Compound  Case  Functional  Remark  Result
amorphous SiO2 film surface with an areal OH density of 4.1/nm²  reaction MoF6 → MoF5* + F* at a full inhibitor layer of trimethoxy(propyl)silane (bound by Si(nPr)(OMe)3 + H* → SiC5H13O2* + CH4O; 2.8 per nm²), less one molecule per cell,, 1.45 nm² cell, gas at 10 Pa  transition-state theory on optB88-vdW//r²SCAN+rVV10  not checked against measurements; a product has no bond to the surface, and might desorb; an unconfirmed saddle; one patch of a glass that a learned potential made; the slab has a lower form; with estimated vibrations  log10 of the reverse rate constant in s⁻¹ (400 °C) 1.2
bare Cu(111)  reaction Hf(NEtMe)4 → C12H31HfN4* + H* (by C-H scission; Hf(NEtMe)4 = tetrakis(ethylmethylamido)hafnium) at a full inhibitor layer of butanethiol (bound by BuSH → C4H9S* + ½ H2; 6.1 per nm²), less one molecule per cell,, 1.48 nm² cell, gas at 10 Pa  transition-state theory on optB88-vdW//r²SCAN+rVV10  not checked against measurements; a surface atom is drawn up, over an unknown barrier; an unconfirmed saddle; with estimated vibrations  log10 of the reverse rate constant in s⁻¹ (250 °C) 10.0
bare W(110)  reaction C4H7O* → C3H7* + CO* at a full inhibitor layer of butanoic acid (bound by nPrCOOH → C4H7O* + O* + ½ H2; 4.0 per nm²), 1.48 nm² cell  transition-state theory on optB88-vdW//r²SCAN+rVV10  r2SCAN+rVV10 missed its lab check on layers' densities and losses; the products may lie far above their lowest places  log10 of the reverse rate constant in s⁻¹ (250 °C) 12.3
amorphous Ta2O5 film surface with an areal OH density of 4.7/nm²  reaction O-H* + HfI4 → O-HfI3* + HI, 1.27 nm² cell, gas at 10 Pa  transition-state theory on r²SCAN+rVV10  this method missed its lab check on sticking probabilities; one patch of a glass that a learned potential made; the slab has a lower form  log10 of the reverse rate constant in s⁻¹ (250 °C) 6.0; log10 of the reaction probability per collision (250 °C) 0.0
bare TiSi2(001) in the C54 phase  reaction Si(nPr)(OMe)3 → Si(nPr)(OMe)2* + OMe* (Si(nPr)(OMe)3 = trimethoxy(propyl)silane), 1.57 nm² cell, gas at 10 Pa  transition-state theory on rev-vdW-DF2//r²SCAN+rVV10  this method missed its lab check on sticking probabilities; a lower, reacted state exists; other bonds change too; the slab has a lower form  log10 of the reverse rate constant in s⁻¹ (250 °C) 9.8
bare Ru(0001)  reaction Ru(cymene)(chd) → C16H21Ru* + H* (by C-H scission; Ru(cymene)(chd) = (1,3-cyclohexadiene)(p-cymene)ruthenium) at a full inhibitor layer of aniline (bound by aniline → C6H6N* + ½ H2; 1.9 per nm²), less one molecule per cell,, 1.57 nm² cell, gas at 10 Pa  transition-state theory on optB88-vdW//r²SCAN+rVV10  not checked against measurements; a higher saddle may lie on the way; with estimated vibrations  log10 of the reverse rate constant in s⁻¹ (250 °C) 11.2; log10 of the reaction probability per collision (250 °C) 0.0
Cu2O(100) surface bearing 5.6 bridging OH groups per nm², representing the native oxide of copper  reaction O-H* + Hf(OiPr)4 → O-Hf(OiPr)3* + iPrOH (Hf(OiPr)4 = tetraisopropoxohafnium), 1.43 nm² cell, gas at 10 Pa  transition-state theory on HSE06-D3(BJ)//r²SCAN+rVV10  r2SCAN+rVV10 missed its lab check on sticking probabilities; crowded by its periodic images  log10 of the reverse rate constant in s⁻¹ (250 °C) 11.1; log10 of the reaction probability per collision (250 °C) 0.0
wurtzite CoO(0001) with 5.7 bridging OH per nm² (a model of native cobalt oxide)  reaction O-H* + Mo(NMe2)4 → O-Mo(NMe2)3* + HNMe2 (Mo(NMe2)4 = tetrakis(dimethylamido)molybdenum), 1.40 nm² cell, gas at 10 Pa  transition-state theory on HSE06-D3(BJ)//r²SCAN+rVV10  r2SCAN+rVV10 missed its lab check on sticking probabilities; a spin crossing wasn't calculated  log10 of the reverse rate constant in s⁻¹ (250 °C) 7.0; log10 of the reaction probability per collision (250 °C) 0.0
bare cobalt(0001)  reaction Hf(NMe2)4 → C8H23HfN4* + H* (by C-H scission; Hf(NMe2)4 = tetrakis(dimethylamido)hafnium) at a full inhibitor layer of acetic acid (bound by AcOH → C2H3O2* + ½ H2; 6.8 per nm²), 1.47 nm² cell, gas at 10 Pa  transition-state theory on optB88-vdW//r²SCAN+rVV10  not checked against measurements; a product has no bond to the surface, and might desorb; the inhibitors move aside, over an unknown barrier; with estimated vibrations  log10 of the reverse rate constant in s⁻¹ (250 °C) 4.0
bare TiN(100)  reaction RuCp2 → C10H9Ru* + H* (by C-H scission, with the H going to the surface's N; RuCp2 = bis(cyclopentadienyl)ruthenium) at a full inhibitor layer of acetic acid (bound by AcOH → C2H3O2* + ½ H2; 5.6 per nm²), 1.78 nm² cell, gas at 10 Pa  transition-state theory on optB88-vdW//r²SCAN+rVV10  not checked against measurements; a higher saddle may lie on the way; a product has no bond to the surface, and might desorb; with estimated vibrations  log10 of the reverse rate constant in s⁻¹ (250 °C) 6.7
amorphous HfO2 with 6.7 OH per nm²  reaction O-H* + Hf(NEtMe)4 → O-Hf(NEtMe)3* + HNEtMe (Hf(NEtMe)4 = tetrakis(ethylmethylamido)hafnium) at a full inhibitor layer of acetylacetone (enol) (bound by Hacac + OH* → C5H7O2* + H2O; 3.3 per nm²), less one molecule per cell,, 1.19 nm² cell, gas at 10 Pa  transition-state theory on r²SCAN+rVV10  not checked against measurements; one patch of a glass that a learned potential made; with estimated vibrations  log10 of the reverse rate constant in s⁻¹ (250 °C) 12.6; log10 of the reaction probability per collision (250 °C) -20.1
amorphous TiO2 with 4.1 OH per nm²  reaction O-H* + MoO2Cl2 → O-MoO2Cl* + HCl at a full inhibitor layer of 3-hexyne (bound by hexyne + H* → C6H11*; 2.7 per nm²), less one molecule per cell,, 1.46 nm² cell, gas at 10 Pa  transition-state theory on HSE06-D3(BJ)//r²SCAN+rVV10  not checked against measurements; an unconfirmed saddle; one patch of a glass that a learned potential made; with estimated vibrations  log10 of the reverse rate constant in s⁻¹ (400 °C) 12.8; log10 of the reaction probability per collision (400 °C) 0.0
AlN(0001) with θ(NH2) = 0.75 and θ(NH3) = 0.25 per top-layer Al atom  reaction N-H* + MoCp2H2 → N-MoH2(C5H5)* + CpH (MoCp2H2 = bis(cyclopentadienyl)dihydridomolybdenum), 1.00 nm² cell, gas at 10 Pa  transition-state theory on optB88-vdW//r²SCAN+rVV10  r2SCAN+rVV10 missed its lab check on sticking probabilities; other bonds change too; the polar slab has an unscreened field  log10 of the reverse rate constant in s⁻¹ (250 °C) 7.6
amorphous WO3 surface bearing 4.1 OH groups per square nanometer, a model of the native oxide on W metal  reaction RuO4 → RuO4 (which only trades O with the surface, and is left with no bond to it), 1.46 nm² cell, gas at 10 Pa  transition-state theory on optB88-vdW//r²SCAN+rVV10  r2SCAN+rVV10 missed its lab check on sticking probabilities; a product has no bond to the surface, and might desorb; one patch of a glass that a learned potential made; the saddle covers only part of the step; the saddle may be that of another motion  log10 of the reverse rate constant in s⁻¹ (250 °C) 1.7
amorphous Si3N4 film surface with NH2 and NH site densities of 4.3 and 4.3 nm⁻², respectively  reaction N-H* + TiI4 → N-TiI3* + HI, 1.16 nm² cell, gas at 10 Pa  transition-state theory on rev-vdW-DF2//r²SCAN+rVV10  this method missed its lab check on sticking probabilities; its edge-sharing tetrahedra may be unusually reactive; one patch of a glass that a learned potential made; other bonds change too; the adsorbed by-product has given its proton to another atom; the slab has a lower form  log10 of the reverse rate constant in s⁻¹ (250 °C) 5.5
bare molybdenum(110)  reaction MoO2(acac)2 → MoO(acac)2* + O* (MoO2(acac)2 = bis(acetylacetonato)dioxomolybdenum) at a full inhibitor layer of acetic acid (bound by AcOH → C2H3O* + O* + ½ H2; 3.9 per nm²), 1.54 nm² cell, gas at 10 Pa  transition-state theory on rev-vdW-DF2//r²SCAN+rVV10  not checked against measurements; other bonds change too; with estimated vibrations  log10 of the reverse rate constant in s⁻¹ (250 °C) 5.1
hydroxylated monoclinic ZrO2(-111), with 4.5 bridging OH per nm²  reaction [C2H5O]* + HfCl4 → Cl* + [C2H5O]HfCl3* at a full inhibitor layer of ethanol (bound by EtOH + OH* → C2H5O* + H2O; 4.5 per nm²), 1.33 nm² cell, gas at 10 Pa  transition-state theory on HSE06-D3(BJ)//r²SCAN+rVV10  not checked against measurements; from a constrained structure, not a true saddle; in the adsorbed product the ligand only bridges to the surface; other bonds change too; with estimated vibrations  log10 of the reverse rate constant in s⁻¹ (250 °C) -8.1
bare NiAl(110)  reaction [C6H6N]* + MoCl5 → Cl* + [C6H6N]MoCl4 at a full inhibitor layer of aniline (bound by aniline → C6H6N* + ½ H2; 4.3 per nm²), 0.92 nm² cell, gas at 10 Pa  transition-state theory on optB88-vdW//r²SCAN+rVV10  not checked against measurements; a lower path may exist; from a constrained structure, not a true saddle; other bonds change too; the top may be a constrained point on the way into the layer; with estimated vibrations  log10 of the reverse rate constant in s⁻¹ (400 °C) -6.1
amorphous Al2O3 surface with 7.2 F atoms per nm²  reaction HfCl4 → HfCl3* + Cl*, 1.11 nm² cell, gas at 10 Pa  transition-state theory on ωB97M-V//r²SCAN+rVV10  r2SCAN+rVV10 missed its lab check on sticking probabilities; an unconfirmed saddle; one patch of a glass that a learned potential made; the slab has a lower form; with estimated vibrations  log10 of the reverse rate constant in s⁻¹ (250 °C) 8.4
a-Si2N2O (NH2: 1.7 nm⁻², OH: 3.4 nm⁻², NH: 3.4 nm⁻²)  reaction O-H* + BCl3 → O-BCl2* + HCl, 1.18 nm² cell, gas at 10 Pa  transition-state theory on ωB97M-V//r²SCAN+rVV10  r2SCAN+rVV10 missed its lab check on sticking probabilities; a lower path may exist; a proton moves first, over the path's highest saddle; its edge-sharing tetrahedra may be unusually reactive; one patch of a glass that a learned potential made; the adsorbed by-product has given its proton to another atom; the slab has a lower form  log10 of the reverse rate constant in s⁻¹ (250 °C) 9.9